Formula; System; Theory; Remark; Isotropic ⁷⁵As hyperfine coupling a [MHz]; Axial ⁷⁵As hyperfine coupling b (A∥ = a + 2b) [MHz]
gallium arsenide (GaAs); hydrogen–sulfur defect pair (H_i–S_As), charge +1, spin 1/2, about C3v symmetry, nucleus: As with 4 Ga at 2.42 to 2.45 Å, 4.57 Å from the atom with the most spin, mean of 3 alike; HSE06; "this charge is never the stable one; the isotropic part lacks core polarization; in a test radical the isotropic part was over 25% off the all-electron value"; 23.1; 14.0